SiO2 on Si(001) under 1.5% biaxial tension, Si atom (bonded to 4 O at 1.60 to 1.63 Å; 5.2 Å into the amorphous SiO2 from the interface) in a stack by HSE06 ΔSCF (remark: atoms' shifts narrowly missed their lab check; one small model of the interface; the frozen core made Si's shifts 12% too large in test molecules; includes this model's interface dipole) => Si 2p binding energy shift relative to the average inside the Si layer 4.35 eV
diamond cubic Si (Fd-3m), Ge on Si's site next to a vacancy of Si, charge +2, atom: Si with 3 Si at 2.35 to 2.38 Å and 1 Ge at 2.41 Å, 2.4 Å from the defect by r²SCAN ΔSCF (remark: such values missed their lab check; one k-point can split like atoms by about 0.3 eV; the frozen core may make Si's shifts 10 to 20% too large; less sure, as charge may have moved towards the hole) => Si 2p core-level shift (CLS) referenced to the ideal bulk crystal 0.50 eV, final-state contribution to the Si 2p core-level shift relative to the perfect crystal -0.11 eV
SiO2 on the polar faces of 4H-SiC (model 2), Si atom (bonded to 4 C at 1.88 to 1.89 Å; 6.4 Å into the 4H-SiC from the interface at the C face (000-1) of 4H-SiC) in a stack by r²SCAN ΔSCF on HSE06 geometries (remark: atoms' shifts narrowly missed their lab check; one small model of the interface; the frozen core made Si's shifts 12% too large in test molecules) => Si 2p XPS peak shift toward higher binding energy from the average position inside the 4H-SiC 0.00 eV